Simulation summary

With DFT (PBEsol), we obtain for Ni₄Pt₃Fe₂Mn₃ (Pm) (remark: not the ground state) an average distance from Fe to its 12 nearest neighbors of 2.585 Å and an average distance from Mn to its 12 nearest neighbors of 2.587 Å.